Compound	System	Method	Remark	Result
amorphous-phase InGaZnO4	O atom (bonded to 2 In, 1 Ga and 1 Zn; 2.53 Å from the defect) at interstitial H (charge -1; as H on metal; nearest metals Ga at 1.6 Å, Zn at 2.0 Å, Ga at 2.8 Å, In at 3.0 Å and Ga at 3.3 Å)	DFT-r2SCAN	such values missed their lab check; a learned potential made the glass; usually not the lowest form at this charge; includes a lasting rearrangement of the glass; the sign means little, as η is near 1	¹⁷O C_Q 2.44 MHz; quadrupole asymmetry parameter η 0.96
amorphous 4:2:3 indium-gallium-zinc oxide	O atom (bonded to 4 In; 3.80 Å from the defect) at an O vacancy holding one H (charge -1; as H on metal; the missing O was bonded to 3 In and 1 Zn; nearest metals In at 1.9 Å, In at 2.2 Å, In at 2.2 Å, In at 2.4 Å and Zn at 2.9 Å)	DFT-r2SCAN	such values missed their lab check; a learned potential made the glass; it may ionize in a larger cell; metals trap two of the electrons, and in HSE06 such forms are almost never as stable as charge +1	¹⁷O C_Q 1.76 MHz; quadrupole asymmetry parameter η 0.36
amorphous-phase Ga2O3	O atom (bonded to 4 Ga; 3.75 Å from the defect) at interstitial H (charge -1; as a hydroxyl; nearest metals Ga at 2.4 Å, Ga at 2.4 Å, Ga at 2.5 Å, Ga at 2.8 Å and Ga at 3.2 Å)	DFT-r2SCAN	such values missed their lab check; a learned potential made the glass; metals trap two of the electrons, and in HSE06 such forms are almost never as stable as charge +1; includes a lasting rearrangement of the glass; the sign means little, as η is near 1	¹⁷O C_Q 2.94 MHz; quadrupole asymmetry parameter η 0.90
amorphous 5:1:6 indium-gallium-zinc oxide	O atom (bonded to 3 In and 1 Zn; 2.72 Å from the defect) at an O vacancy holding two H (charge 0; as two H on metals; the missing O was bonded to 1 In and 3 Zn; nearest metals Zn at 1.9 Å, Zn at 1.9 Å, In at 2.1 Å, Zn at 2.2 Å and In at 3.6 Å)	DFT-r2SCAN	such values missed their lab check; a learned potential made the glass	¹⁷O C_Q -1.46 MHz; quadrupole asymmetry parameter η 0.80
amorphous 4:1:1 indium-gallium-zinc oxide	O atom (bonded to 1 In, 1 Ga and 1 Zn at 1.83 to 2.10 Å), no defects, quench #3	DFT-r2SCAN	such values missed their lab check; a learned potential made the glass	¹⁷O C_Q 4.77 MHz; quadrupole asymmetry parameter η 0.87
amorphous 1:1:2 indium-gallium-zinc oxide	O atom (bonded to 1 In, 1 Ga and 1 Zn; 2.28 Å from the defect) at interstitial H (charge -1; as a hydroxyl; nearest metals Zn at 2.5 Å, In at 2.6 Å, Zn at 2.6 Å, Zn at 2.9 Å and Zn at 3.0 Å)	LAK on r²SCAN geometries	such values missed their lab check; a learned potential made the glass; it may ionize in a larger cell; metals trap two of the electrons, and in HSE06 such forms are almost never as stable as charge +1; includes a lasting rearrangement of the glass	¹⁷O C_Q 4.73 MHz
amorphous In-Ga-Zn oxide (In:Ga:Zn = 2:2:1)	O atom (bonded to 3 Zn at 1.85 to 1.93 Å), defect-free, quenched sample 3	DFT-r2SCAN	such values missed their lab check; a learned potential made the glass	¹⁷O C_Q -4.68 MHz; quadrupole asymmetry parameter η 0.89
amorphous 1:2:1 indium-gallium-zinc oxide	O atom (bonded to 3 Ga; 3.99 Å from the defect) at interstitial H (charge +1; as a hydroxyl; nearest metals Ga at 2.5 Å, In at 2.7 Å, Zn at 2.7 Å, In at 2.9 Å and Ga at 2.9 Å)	HSE06 on r²SCAN geometries	such values missed their lab check; a learned potential made the glass	¹⁷O C_Q 6.07 MHz
a-InGaO (In:Ga = 1:5)	O atom (bonded to 3 Ga; 3.99 Å from the defect) at an O vacancy holding one H (charge +1; as H on metal; the missing O was bonded to 3 Ga; nearest metals Ga at 1.8 Å, Ga at 1.8 Å, Ga at 2.2 Å, Ga at 3.5 Å and Ga at 3.9 Å)	LAK on r²SCAN geometries	such values missed their lab check; a learned potential made the glass	¹⁷O C_Q 4.68 MHz
a-InGaO (In:Ga = 3:1)	O atom (bonded to 3 Ga; 3.56 Å from the defect) at interstitial H (charge -1; as H on metal; nearest metals Ga at 1.7 Å, In at 1.7 Å, Ga at 2.6 Å, In at 2.9 Å and In at 3.4 Å)	LAK on r²SCAN geometries	such values missed their lab check; a learned potential made the glass; usually not the lowest form at this charge; includes a lasting rearrangement of the glass	¹⁷O C_Q 3.47 MHz
amorphous 2:1:1 indium-gallium-zinc oxide	O atom (bonded to 3 In; 3.20 Å from the defect) at interstitial H (charge +1; as a hydroxyl; nearest metals In at 2.7 Å, In at 2.7 Å, In at 2.8 Å, In at 3.2 Å and Ga at 3.4 Å)	HSE06 on r²SCAN geometries	such values missed their lab check; a learned potential made the glass	¹⁷O C_Q 4.03 MHz
amorphous 1:3:2 indium-gallium-zinc oxide	O atom (bonded to 1 In and 2 Ga; 3.37 Å from the defect) at an O vacancy holding one H (charge -1; as H on metal; the missing O was bonded to 2 In and 1 Ga; nearest metals Ga at 1.8 Å, In at 1.8 Å, In at 2.0 Å, Ga at 3.2 Å and Ga at 3.2 Å)	HSE06 on r²SCAN geometries	such values missed their lab check; a learned potential made the glass; it may ionize in a larger cell; metals trap two of the electrons, and in HSE06 such forms are almost never as stable as charge +1	¹⁷O C_Q 4.58 MHz
amorphous 3:1:2 indium-gallium-zinc oxide	O atom (bonded to 1 In, 1 Ga and 1 Zn at 1.80 to 2.05 Å), no defects, quench #5	HSE06 on r²SCAN geometries	such values missed their lab check; a learned potential made the glass	¹⁷O C_Q 5.62 MHz